Simulation summary

Compound & Case & Functional & Remark & H2(g)-referenced formation energy [eV] \\
\hline
atomic H adsorbed on Ru(0001) precovered with 1.9 dmbd per nm² & 1.59 nm² cell, dmbd: 2,3-dimethylbutadiene & optB88-vdW//rev-vdW-DF2 & the same calculation in rev-vdW-DF2 missed its lab check on clean surfaces & -0.47 \\